r²SCAN predicts that the (001) facet of YGe3 [Cmcm] (3.9 Å slab) has a surface energy γ of 0.86 J/m^2.
GGA-PBEsol predicts that the (100) surface of LiInO2 [I41/amd] (10.8 Å film) has a surface energy γ of 0.80 J/m^2.
GGA-PBEsol predicts that the (100) facet of tin monophosphide [I4mm] (5.7 Å slab) has a surface energy γ of 0.82 J/m^2.
r²SCAN gives the (11-20) surface of Au2InSnBi2 [R3m] (9.4 Å film) (remark: doubtful: it includes the strain energy of another functional's geometry) a surface energy γ of 0.45 J/m^2.
PET-OMat-S (machine-learned potential) predicts that the (11-20) surface of Zr2AlC MAX phase [P63/mmc] (6.5 Å film) has a surface energy γ of 1.73 J/m^2.
WC predicts that the (110) facet of galena (lead sulphide) [Fm-3m] (8.5 Å slab) (remark: doubtful: it includes the strain energy of another functional's geometry) has a surface energy γ of 0.46 J/m^2.
GGA-PBE gives the (001) facet of cubic scandium mononitride (9.0 Å slab) a surface energy γ of 1.18 J/m^2.
rigid-ion Morse (force field) gives the (11-20) facet of aluminium oxide [R3m] (7.5 Å slab) a surface energy γ of 2.50 J/m^2. When Al2O3 (phase not stated) is measured, the mean surface energy is 0.905 J/m² (face).